{"formula": "PtNiCo₄", "sg": "P6̄", "xc": "PBE with spin-orbit coupling in second variation", "PBE magnetic anisotropy constant K [MJ/m³]": 1.35, "magnetocrystalline anisotropy energy per magnetic atom (PBE) [meV]": 0.117, "PBE orbital magnetic moment of the most magnetic atom [Bohr magnetons]": 0.077}
{"formula": "PtNi₂Mn", "sg": "P4/mmm", "xc": "PBE with spin-orbit coupling in second variation", "PBE magnetic anisotropy constant K [MJ/m³]": 7.75, "magnetocrystalline anisotropy energy per magnetic atom (PBE) [meV]": 0.810, "PBE orbital magnetic moment of the most magnetic atom [Bohr magnetons]": 0.062}
{"formula": "PtNiFe₂", "sg": "P4/mmm", "xc": "PBE with spin-orbit coupling in second variation", "PBE magnetic anisotropy constant K [MJ/m³]": 7.92, "magnetocrystalline anisotropy energy per magnetic atom (PBE) [meV]": 0.838, "PBE orbital magnetic moment of the most magnetic atom [Bohr magnetons]": 0.066}